First-principles data

HSE06 hybrid DFT predicts that CaBa3Sr2N2Sb2 (space group Fmmm, orthorhombic) has a calculated band gap of 0.5 eV.
OFR2 gives Pb_Ge (site 1 of 2) in AlFe2Ge (space group Pm-3m, cubic) (1 in 8) (remark: doubtful: it includes the strain energy of another functional's geometry) a ΔE_sub of 3.4 eV.